Computed values

Crystal	Space group	System	Functional	Remark	Result
AlCl adsorbed on Rh(211)	-	-	RPBE//rev-vdW-DF2	the same calculation in rev-vdW-DF2 missed its lab check on binding energies	Gibbs adsorption energy within the harmonic approximation at 200 °C and 10 Pa -2.32 eV; Gibbs adsorption energy within the harmonic approximation at 300 °C and 10 Pa -2.08 eV; Gibbs adsorption energy within the harmonic approximation at 400 °C and 10 Pa -1.85 eV
amorphous InGaZnO4 (cooled at 270 K/ps)	-	O atom (bonded to 2 In and 1 Zn; 3.68 Å from the defect) at interstitial H (charge +1; as a hydroxyl; nearest metals Ga at 2.4 Å, In at 2.6 Å, In at 2.8 Å, Zn at 2.9 Å and Ga at 3.1 Å)	DFT-r2SCAN	not checked against measurements; a learned potential made the glass; without the cell's charged background, about 0.2 eV higher per unit of positive charge; with the core hole its sign may differ	initial-state O 1s core-level shift (CLS) from the mean O binding energy in the defect-free film -0.21 eV; initial-state O 1s core-level shift (CLS) from the same atom's binding energy in the pristine structure 0.32 eV
zincblende SiGe	#216	F interstitial paired with a Ge-site vacancy (F_i–V_Ge), an ordered alloy, charge -2, spin 1/2, about Cs symmetry, nucleus: Ge with 4 Si at 2.40 to 2.43 Å, 4.13 Å from the atom with the most spin, mean of 2 alike	PBEsol on HSE06 geometries	rough, as it's sensitive to the k-mesh; the isotropic part lacks core polarization	isotropic component of the germanium-73 hyperfine tensor -3.98 MHz; ⁷³Ge dipolar hyperfine constant T (A∥ = a_iso + 2T) -1.21 MHz
(-111)-oriented monoclinic HfO2 after surface hydroxylation (2.3 × 10¹⁴ terminal and 2.3 × 10¹⁴ bridging OH groups/cm²)	-	C atom (in C5HF6O2; bonded to H and 2 C) of reacted hexafluoroacetylacetone (enol) (split into C5HF6O2 (on Hf) and H (on O)), adsorbed at an areal density of 0.76/nm²	r2SCAN ΔSCF on r2SCAN+rVV10 geometries	not checked against measurements; other products may be lower	chemical shift ΔE_b of the C 1s binding energy relative to the C site bonded to H and 2 C in gas-phase hfacH -1.67 eV; initial-state part of the C 1s shift (relative to C bonded to H and 2 C in gaseous Hhfac) -0.41 eV; final-state (screening) part of the C 1s shift (relative to C bonded to H and 2 C in gaseous Hhfac) -1.26 eV
an isolated pair of neutral S and In atoms	-	lowest electronic state found, positive if the In end is positive	scalar-relativistic r2SCAN	-	permanent dipole moment (PDM) at R = 1.3 Å 0.58 D; permanent dipole moment (PDM) at R = 1.4 Å 0.86 D; permanent dipole moment (PDM) at R = 1.5 Å 1.21 D; permanent dipole moment (PDM) at R = 1.6 Å 1.61 D; permanent dipole moment (PDM) at R = 1.8 Å 2.43 D; permanent dipole moment (PDM) at R = 2 Å 3.20 D
4H-SiC	P63mc	In on C's site, 4H polytype, hexagonal (h) C site, charge -1, no free-carrier scattering, 1e20 defects/cm³, 300 K, relaxation-time approximation	r2SCAN + T-matrix and Boltzmann transport	this method missed its lab check on dopants that give free carriers; the defect's scattering is probably a little low	vibrational frequency below which modes carry 50% of the phonon heat flux 2.6 THz; phonon MFP at 50% thermal conductivity accumulation 700 nm
tetragonal SrTiO3(001) (clean, SrO-terminated)	-	etch step HCl(g) → Cl (on 2 Sr) + H (on 1 O) (HCl splitting its H-Cl bond, starting over Sr and O), 1.21 nm² slab cell	r2SCAN+rVV10	not checked against measurements; no saddle was found	energy barrier from the start of the reaction path 0.00 eV
a-InGaO (In:Ga = 3:1)	-	In atom (bonded to 6 O at 2.11 to 2.43 Å), non-defective cell, melt-quench realization 3	LAK on r2SCAN geometries	such values missed their lab check, which had only other elements; a learned potential made the glass	¹¹⁵In C_Q 221 MHz
missing Ir atom in the fcc Ir(110) surface	-	bulk-terminated surface	RPBE	the same calculation in r2SCAN missed its lab check on pure metals' adatoms	E_m (∥ [-110]) 1.46 eV; total diffusion barrier along [-110] (formation energy plus migration barrier) 1.90 eV; migration barrier across [-110] 1.46 eV; Q (E_form + E_mig, diffusion ⊥ [-110]) 1.90 eV
hydrogenated amorphous silicon nitride (SiN:H) with 20% H (modelled as Si44N62H26)	-	reaction Si-H + H2 → Si-H + H2 of one molecule with one Si-H bond, at one 1.49 Å bond picked for a low transition state, with the attacked Si bonded to 1 H and 3 N, and the leaving H to 1 Si	r2SCAN+rVV10	this method missed its lab check on reaction energies; the glass is a bond-switching model; an exchange, so it measures only a rearrangement of the glass	ΔE_r (free gas + empty glass → reacted glass + free gaseous byproduct, < 0 if favorable) 0.00 eV
α-quartz SiO2	-	N-for-O substitution paired with a B-for-Si substitution (NO–BSi), charge -1, spin 1/2, about C1 symmetry, nucleus: O with 1 B at 1.47 Å and 1 Si at 1.58 Å, 2.43 Å from the atom with the most spin	DFT-HSE06	-	integrated p spin density inside the atomic PAW sphere 0.019 electrons
a-InGaO (In:Ga = 1:2)	-	In atom (with a share of the trapped electrons; neighbours O at 2.14, 2.24, 2.37, 2.41 and 2.47 Å; nearest metal In at 2.72 Å; 2.52 Å from the defect) at an O vacancy holding one H (charge -1; as H on metal; the missing O was bonded to 2 In and 2 Ga; nearest metals Ga at 1.9 Å, Ga at 2.4 Å, In at 2.5 Å, In at 2.6 Å and In at 2.7 Å)	DFT-r2SCAN	such values missed their lab check, which had only other elements; a learned potential made the glass; metals trap two of the electrons, and in HSE06 such forms are almost never as stable as charge +1	¹¹⁵In C_Q -308 MHz; electric field gradient asymmetry parameter 0.69